crystal, symmetry, functional, intrinsic resistivity at 300 K [μΩ-cm]
Y4Ga6Al7, Im-3m, r2SCAN, 26.0
Pt5TlSi, P4/mmm, r2SCAN, 18.0